Computed values

Formula & Symmetry & System & Method & Remark & Result \\
\hline
InGaZnO₄ in the amorphous state & - & Ga atom (bonded to 4 O; 3.25 Å from the defect) at an O vacancy holding one H (charge -1; as H on metal; the missing O was bonded to 1 In and 3 Zn; nearest metals Zn at 1.7 Å, Zn at 1.9 Å, Zn at 2.6 Å, In at 3.1 Å and Ga at 3.3 Å) & r²SCAN & not checked against measurements; a learned potential made the glass; metals trap two of the electrons, and in HSE06 such forms are almost never as stable as charge +1; without the cell's charged background, about 0.2 eV higher per unit of positive charge; with the core hole its sign may differ & ΔE_B(Ga 1s, initial state) with respect to the pristine-film Ga average 0.00 eV; initial-state Ga 1s core-level shift (CLS) from the same atom's binding energy in the pristine structure 0.36 eV \\
amorphous Si3N4 with 4.3 NH2 and 4.3 NH per nm² & - & reaction N-H* + MoCl5 → N-MoCl4* + HCl at a full inhibitor layer of trichloro(propyl)silane (bound by Si(nPr)Cl3 + H* → SiC3H7Cl2* + HCl; 2.6 per nm²), 1.16 nm² cell, gas at 10 Pa & transition-state theory on r2SCAN+rVV10 & not checked against measurements; from a constrained structure, not a true saddle; its edge-sharing tetrahedra may be unusually reactive; one patch of a glass that a learned potential made; the slab has a lower form; with estimated vibrations & log10 of the net turnover frequency in s⁻¹ at 250 °C, neglecting competing reactions -13.4; log10 of the net turnover frequency in s⁻¹ at 400 °C, neglecting competing reactions -10.9; log10 of the net turnover frequency in s⁻¹ at 550 °C, neglecting competing reactions -9.2 \\
interstitially incorporated Cu in amorphous Ta₂O₅ & - & charge +2, mean over cells & r2SCAN+rVV10 on r2SCAN geometries & not checked against measurements; a learned potential made the glass & E_m (10 Å, from lowest-energy site) 1.62 eV \\
initially bare Cu(110), after adsorbing 1.4 S per nm² & - & 0.72 nm² cell & rev-vdW-DF2//r2SCAN+rVV10 & r2SCAN+rVV10 missed its lab check on level shifts & work function 4.90 eV; change in work function from the unmodified surface 0.17 eV \\
electron-impact fragmentation of SnI₂ gas into the cation SnI⁺ and the atomic anion I⁻ & - & - & ωB97M-V//ωB97X-D3(BJ) & not checked against measurements & 0 K thermochemical threshold energy 6.62 eV \\
hydrogenated amorphous silicon, with 10% H (modelled as H12Si108) & - & reaction Si-Si + H2 → Si-H + H-Si of one molecule with one Si-Si bond, at one 2.34 Å bond picked for a low transition state, with the attacked Si bonded to 4 Si, and the leaving Si to 4 Si at angles of 93°, 104° and 139° to the bond & rev-vdW-DF2 on r2SCAN+rVV10 geometries & the same calculation in r2SCAN+rVV10 missed its lab check on reaction energies; a learned potential made the glass; some cells of the glass have a lower form & overall reaction energy from the free gas molecule and guest-free glass to the product (negative if downhill) 0.28 eV \\
cubic Si & Fd3̄m & brittle cleavage on a (111) plane containing an interstitial helium layer, 1.95 He per nm² or 1 per 4 primitive cells of the plane, neutral cell, cut between atomic planes 2.36 Å apart & r²SCAN & on a k-mesh that may miss the band edges & calculated E_g with the two halves rigidly pulled apart by 2.2 Å 0.46 eV \\
substitutional N at the O site in a-InGaZnO with In:Ga:Zn = 5:1:6 & - & at an O site originally bonded to In at 2.03 Å, Zn at 2.05 Å, In at 2.09 Å, Zn at 2.44 Å & HISS & a learned potential made the glass; not checked against measurements, and a related check on crystals missed; a single hole may be bound too weakly; one site in one model & (0/+1) donor level below the conduction band 0.63 eV; (-1/0) acceptor level below the conduction band 0.75 eV; (0/+1) donor level above the valence band 2.47 eV; (-1/0) acceptor level above the valence band 2.35 eV \\
electron-impact fragmentation of MoO₂F gas into the cation MoO₂⁺ and the atomic anion F⁻ & - & - & PBE0-D3(BJ)//ωB97X-D3(BJ) & not checked against measurements & 0 K thermochemical threshold energy 11.21 eV \\
the aqueous cleavage of the In-P bond of InCl2(H2O)-PH2 (a cluster model of InP) by HF & - & 3 further explicit waters, etchant at 1 mol/L, a path on which the metal first binds the new group & PBE0-D3(BJ)/SMD//B3LYP-D4 & this method missed its lab check; includes the metal's uptake of water; the metal may hold too few waters & ΔG of the reactant complex vs. separated reactants (25 °C) 5.8 kJ/mol; ΔG‡(TS1) vs. separated reactants (In–F formation + H transfer, 25 °C) 30.4 kJ/mol; free energy of intermediate 1 (bond not yet cleaved, new ligand other than water bound to the metal) at 25 °C with respect to the separated reactants 10.2 kJ/mol; ΔG of TS2 vs. separated reactants (H transfer, 25 °C) 53.4 kJ/mol; ΔG(IM2) relative to isolated reactants (bond unbroken, new metal-bound group other than H₂O, T = 25 °C) 14.3 kJ/mol; ΔG(separated reactants → In-P cleavage TS3) at 25 °C 32.0 kJ/mol \\
isolated neutral Br–Rb atom pair & - & lowest electronic state found, relative to the separate atoms & scalar-relativistic MP2 & not checked against measurements & pair interaction energy at an interatomic distance of 2 Å 2.600 eV; pair interaction energy at an interatomic distance of 2.2 Å -0.917 eV; pair interaction energy at an interatomic distance of 2.4 Å -2.745 eV \\
otherwise clean germanium (001)-(2×1) surface & - & reaction PH2* → PH* + H* (decomposition of an adsorbed fragment; the group's H moves to a surface Ge atom that is three or more bonds from its site, and its P atom bonds to a surface Sn atom that is bonded to its site) at the two atoms of one dimer (Ge-PH2 and Sn-H), 2.56 nm² cell & transition-state theory on HSE06-D3(BJ)//r2SCAN+rVV10 & r2SCAN+rVV10 missed its lab check on barriers & base-10 logarithm of the barrier-crossing rate constant in s⁻¹ at 300 °C -9.3; base-10 logarithm of the barrier-crossing rate constant in s⁻¹ at 400 °C -6.0; base-10 logarithm of the barrier-crossing rate constant in s⁻¹ at 500 °C -3.6 \\